DFT results

Nb2CN [P-6m2, hexagonal] was studied in HSE, where its density of states within about 0.4 eV of the Fermi energy equals 0.331 states/eV per atom.